Q: What does RPBE give for the CF/TiN(100) adsorption system with a bare substrate (molecular adsorption, coverage 0.86 nm⁻²) (remark: at best metastable, as a reacted form is lower in r2SCAN+rVV10)?
A: The shortest bond from adsorbate C to surface Ti is 2.21 Å.

Q: What does rev-vdW-DF2 give for the clean Ti(0001) surface with adsorbed C6H5NH2 (molecular adsorption, coverage 0.84 nm⁻²) (remark: the program warned about an electronic state)?
A: The shortest bond from adsorbate C to surface Ti is 2.23 Å.

Q: What does r2SCAN+rVV10 give for CH2 adsorbed on hydroxylated anatase TiO2(001), with 4.7 terminal OH per nm² (coverage 0.78 per nm², intact) (remark: the real surface's reconstruction is left out; at best metastable, as a reacted form is lower in r2SCAN+rVV10)?
A: The shortest bond from adsorbate C to surface Ti is 2.07 Å, the shortest bond from adsorbate C to surface O is 1.42 Å and the largest change in C-H bond length on adsorption is 0.011 Å.

Q: What does rev-vdW-DF2 give for a CH3CCH3 surface species on C54-TiSi2(131) with Si and Ti in the outermost layer (axis lengths a < b < c)?
A: The shortest bond from adsorbate C to surface Ti is 2.29 Å, the shortest bond from adsorbate H to surface Ti is 2.01 Å, the shortest bond from adsorbate C to surface Si is 1.90 Å, the longest C-H bond length within the adsorbate is 1.14 Å and the longest C-C bond length within the adsorbate is 1.53 Å.

Q: What does rev-vdW-DF2 give for COH adsorbate on Al-terminated γ-TiAl (110)?
A: The shortest bond from adsorbate C to surface Ti is 2.05 Å, the shortest bond from adsorbate C to surface Al is 2.06 Å, the shortest bond from adsorbate O to surface Al is 2.04 Å, the C-O bond length within the adsorbate is 1.52 Å and the O-H bond length within the adsorbate is 0.98 Å.

Q: What does rev-vdW-DF2 give for CH3 on the mixed silicon/titanium-terminated Ti5Si3 (0001) surface (remark: the program warned about an electronic state)?
A: The shortest bond from adsorbate C to surface Ti is 2.35 Å and the C-H bond length within the adsorbate is 1.13 Å.

Task: estimate the rev-vdW-DF2 result for adsorbed CNH2 on Al-terminated Al3Ti(110).
Answer: shortest bond from adsorbate C to surface Ti 2.01 Å, shortest bond from adsorbate C to surface Al 2.05 Å, shortest bond from adsorbate N to surface Al 2.06 Å, C-N bond length within the adsorbate 1.47 Å and N-H bond length within the adsorbate 1.03 Å